Computed values

NbW in Cmme was studied in HSEsol (remark: doubtful: it includes the strain energy of another functional's geometry), where its ΔE (vs. Cmmm phase) equals 7.45 meV per atom.

Within RPA@r²SCAN, AlV in No. 166 is found to have a ΔE (vs. Cmmm phase) of 168.3 meV per atom.

Within PET-OMAD-S (machine-learned potential), MoW in No. 227 is found to have a ΔE (vs. Cmmm phase) of -0.48 meV per atom.

Ta<sub>2</sub>O<sub>5</sub> in No. 55 was studied in r²SCAN0 (remark: doubtful: it includes the strain energy of another functional's geometry), where its ΔE (vs. Cmmm phase) equals 110.7 meV per atom.